Calculated properties

When V2O5 (Pnma) is calculated with r²SCAN+U+rVV10, the shear modulus is 36 GPa and the Young's modulus is 89 GPa.

We ran r2SCAN meta-GGA on Mg2TiVN4 (R-3m) and found that its volume is 10 Å³/atom.

When Cs3RbAu4 (P-3m1) is calculated with r2SCAN meta-GGA, the volume is 46 Å³/atom.

When NaBaFe3O6 (Ia-3) is calculated with r²SCAN+U, the net moment is 0.0 μB/atom.

We ran r2SCAN meta-GGA on the (51-1) surface of Pd8AuAl2 (C2/m) and found that its surface energy is 1.4 J/m2.

When Cu3PdSbSe5 (Pma2) is calculated with r²SCAN+rVV10, the density is 6.36 g/cm³, the energy above competing phases is 11 meV/atom, the cohesive energy is 3.57 eV/atom and the states at Fermi level is 0.58 per eV per atom.

We ran HSEsol on Cs5K19Te12 (P-62m) and found that its computed band gap is 2.6 eV.

When La3ScS6 (Pnnm) (no spin) is calculated with r²SCAN+rVV10, the density is 4.64 g/cm³ and the cohesive energy is 6.01 eV/atom.